## intermetallic IrCo6Pt (space group P-6m2, hexagonal)
DFT-HSE06 results
remark: doubtful: the run may have ended in a false, metastable or unconverged electronic or spin state
electronic density of states near the Fermi level (within about 0.4 eV): 0.331 states/eV per atom
spin polarization near the Fermi level: -47.95 %
largest local spin magnetic moment μ_spin: 2.237 μB

## vanadium chromium boride V2CrB6 (space group P6/mmm, hexagonal), (10-10) slab, 17.8 Å slab
SevenNet-0 (machine-learned potential) results
surface energy σ: 2.51 J/m^2

## RbO3 (space group P21/c), (001) surface, 3.7 Å film
DFT-PBEsol results
surface energy σ: 0.12 J/m^2

## Sc4GeTe3 (space group Cmmm, orthorhombic), In replacing Ge (In(Ge)), 1/4 substitution
MGGAC results
electronic density of states near the Fermi level (within about 0.4 eV): 0.449 states/eV per atom

## ordered AlP0.125As0.625Sb0.25 (space group Pm, monoclinic)
r²SCAN0 results
calculated max. energy gap near E_F: 2.394 eV
calculated E_gap (HOMO-LUMO): 2.394 eV

## michenerite (BiPdTe), (001) slab, 10.0 Å slab
optB88-vdW results
remark: doubtful: it includes the strain energy of another functional's geometry
surface energy σ: 0.59 J/m^2

## hafnium tantalum tin selenide HfTaSnSe6 (space group Cm, monoclinic), neutral interstitial H atom (H(i)), simulation box of 27 atoms
rVV10 results
electronic density of states near the Fermi level (within about 0.4 eV): 0.239 states/eV per atom

## intermetallic Pd6AgAl2 (space group Fmmm, orthorhombic)
SCAN+rVV10 results
electronic density of states near the Fermi level (within about 0.4 eV): 0.348 states/eV per atom

## 4H-zinc monosulfide, Co replacing Zn (Co(Zn)) (site 2 of 2), 1/16 substitution
TASK results
M_tot per cell: 3 μB
largest local spin magnetic moment μ_spin: 2.500 μB

## LuHOSe (space group P21/m), (100) surface, 5.1 Å film
DFT-HSE06 results
calculated band gap: 3.50 eV

## ordered W0.5Mo0.5Si (space group P4mm, tetragonal), (110) slab, 6.7 Å slab
MS-PBEl results
remark: doubtful: it includes the strain energy of another functional's geometry
surface energy σ: 2.33 J/m^2

## intermetallic Ba2Au (space group I4/mcm, tetragonal)
DFT-r2SCAN results
enthalpy of formation: -0.52 eV per atom

## Tl2HSBr (space group P21/m, monoclinic)
DFT-r2SCAN results
shortest interatomic distance: 1.348 Å

## intermetallic PdNiSn4 (space group P21/c, monoclinic), (010) slab, 10.4 Å slab
BEEF-vdW results
electronic density of states near the Fermi level (within about 0.2 eV): 0.388 states/eV per atom

## intermetallic V3WMo4 (space group P4/mmm, tetragonal), neutral vanadium-site vacancy (v(V)) (site 2 of 3), simulation box of 32 atoms
HSE03 results
electronic density of states near the Fermi level (within about 0.4 eV): 0.635 states/eV per atom

## BaSrCuSb (space group F-43m)
revPBE0 results
median optical transition energy: 2.001 eV

## intermetallic Pd5Au2Zn2 (space group C2/m, monoclinic), (010) slab, 4.0 Å slab
DFT-r2SCAN results
work function Φ: 5.04 eV

## intermetallic WPt14Pd (space group P4/mmm, tetragonal), neutral antisite W on the Pt sublattice (W(Pt)) (site 2 of 5), 32-atom simulation cell, with respect to the elemental phases
DFT-PBEsol results
formation energy E_f: -0.30 eV

## tungsten aluminum oxide WAlO4 (space group Cmmm, orthorhombic), (100) slab, 6.3 Å slab
r²SCAN+SOC results
surface energy σ: 1.94 J/m^2

## Y3CBi (space group P4/mbm, tetragonal)
PET-OMAD-S (machine-learned potential) results
remark: doubtful
C44: 47.80 GPa
VRH Poisson's ratio: 0.208
longitudinal wave velocity of the polycrystalline aggregate: 4.627 km s⁻¹
isotropic aggregate V_S: 2.810 km s⁻¹
Debye temperature from elastic wave velocities: 325.3 K

## ordered Cd0.5Hg0.5S (space group P3m1, trigonal), (11-20) slab, 4.1 Å slab
DFT-PBEsol results
calculated band gap: 1.81 eV

## Hf3PTe3 (space group P21/m, monoclinic), neutral Te self-interstitial (Te(i)), 28-atom simulation cell, with respect to the elemental phases
r²SCAN+SOC results
remark: doubtful: it includes the strain energy of another functional's geometry
formation energy E_f: 3.52 eV

## intermetallic ZrIn3 (space group I4/mmm, tetragonal), (100) slab, 8.4 Å slab
DFT (LDA) results
electronic density of states near the Fermi level (within about 0.2 eV): 0.811 states/eV per atom

## Hf4MnRh3 (space group P4/mmm), (110) surface, 9.1 Å film
DFT-r2SCAN results
surface energy σ: 1.92 J/m^2